DFT results

With RPBE, we obtain for grain-boundary diffusion of Mg along the Σ11 (113)[1-10] symmetric tilt boundary of fcc Cu (remark: the same calculation in r2SCAN missed its lab check) a Mg_Cu–V_Cu pair migration barrier along [1-10] of 0.79 eV and a Mg_Cu–V_Cu pair migration barrier along [33-2] of 1.09 eV.